DFT results

- Pb2BiBrCl6 (Immm): HSE computed minimum direct band gap 3.11 eV
- K2BaO2 (P-3m1): r2SCAN+rVV10 (remark: without LO-TO splitting) ω_max(Γ) 347 cm-1